When R$\bar{3}$m LiPb(10$\bar{1}$1)/P2/c GdTaO$_4$(11$\bar{1}$) is calculated with r2SCAN+rVV10 with HSE06 band edges (remark: this method failed a lab check: a barrier's change between two metals on one substrate; 4f levels left out), the n-type barrier height is 0.595 eV and the p-type barrier height is 5.01 eV.

When Im$\bar{3}$m W(110)/Pnma CaSnO$_3$(100) is calculated with r2SCAN+rVV10 with HSE06 band edges (remark: this method failed a lab check: a barrier's change between two metals on one substrate), the n-type barrier height is 0.0570 eV and the p-type barrier height is 4.15 eV.

When Pm$\bar{3}$m ZrIr$_3$(110)/Ima2 Sr$_2$In$_2$O$_5$(100) is calculated with r2SCAN+rVV10 with HSE06 band edges (remark: this method failed a lab check: a barrier's change between two metals on one substrate), the n-type barrier height is 0.263 eV and the p-type barrier height is 2.04 eV.

We ran r2SCAN with HSE06 band edges on VSi2 on CdTe(001) (remark: this method failed a lab check: a barrier's change between two contacts on one III–V crystal; this method failed a lab check: a barrier's change between two nitrides or other such compounds on Si or Ge) and found that its n-type barrier height is 0.515 eV and its p-type barrier height is 0.728 eV.

When P6$_3$/mmc Nb$_2$AlC(0001)/Fm$\bar{3}$m MgO(100) is calculated with r2SCAN+rVV10 with HSE06 band edges (remark: this method failed a lab check: a barrier's change between two metals on one substrate), the n-type barrier height is 2.68 eV and the p-type barrier height is 4.01 eV.

When 1L ZrS$_3$ supported on Cr(110) is calculated with r2SCAN+rVV10 with HSE06 band edges (remark: the sheet didn't stay whole; this method failed a lab check: a barrier's change between two contacts, against spectra), the n-type barrier height is -0.0687 eV and the p-type barrier height is 2.09 eV.

When Fm$\bar{3}$m Ag(110)/Cmcm InVO$_4$(112) is calculated with r2SCAN+rVV10 with HSE06 band edges (remark: this method failed a lab check: a barrier's change between two metals on one substrate), the n-type barrier height is 1.21 eV and the p-type barrier height is 3.44 eV.

When a Tl(0001) coating on Ga$_2$O$_3$(01$\bar{1}$2) (corundum structure) is calculated with r2SCAN+rVV10 with HSE06 band edges, the n-type barrier height is 0.962 eV.

When an Er$_5$Si$_3$/SiGe(100) Schottky contact is calculated with r2SCAN with HSE06 band edges (remark: 4f levels left out), the n-type barrier height is 0.359 eV and the p-type barrier height is 0.675 eV.

When P42/mnm MoO2(100) on Fm-3m Li2O(111), fit 2 is calculated with r2SCAN+rVV10 with HSE06 band edges (remark: this method failed a lab check: a barrier's change between two metals on one substrate), the n-type barrier height is 5.75 eV and the p-type barrier height is 0.915 eV.

When Fm-3m Pd(111) on Cmcm Ta3N5(001) is calculated with r2SCAN+rVV10 with HSE06 band edges (remark: this method failed a lab check: a barrier's change between two metals on one substrate), the n-type barrier height is 0.731 eV and the p-type barrier height is 1.50 eV.

We ran r2SCAN+rVV10 with HSE06 band edges on P2$_1$/m TaSe$_3$(001)/P2$_1$/c HfO$_2$(10$\bar{1}$) (remark: this method failed a lab check: a barrier's change between two metals on one substrate) and found that its n-type barrier height is 3.35 eV and its p-type barrier height is 2.31 eV.

When an Y/GaSb(110) Schottky contact is calculated with r2SCAN with HSE06 band edges (remark: this method failed a lab check: a barrier's change between two contacts on one III–V crystal; this method failed a lab check: a barrier's change between two nitrides or other such compounds on Si or Ge), the n-type barrier height is 0.221 eV and the p-type barrier height is 0.316 eV.

When Pm-3n Nb3Au(111) on P63mc ZnS(0001)A [4H polytype] is calculated with r2SCAN+rVV10 with HSE06 band edges (remark: this method failed a lab check: a barrier's change between two metals on one substrate), the n-type barrier height is 1.04 eV and the p-type barrier height is 2.41 eV.

We ran r2SCAN with HSE06 band edges on a Fe$_3$Si/CdZnTe$_2$(001) Schottky contact (remark: this method failed a lab check: a barrier's change between two contacts on one III–V crystal; this method failed a lab check: a barrier's change between two nitrides or other such compounds on Si or Ge) and found that its n-type barrier height is 0.497 eV and its p-type barrier height is 0.979 eV.

When an IrSi/Ge(111) Schottky contact is calculated with r2SCAN with HSE06 band edges, the n-type barrier height is 0.644 eV and the p-type barrier height is 0.00861 eV.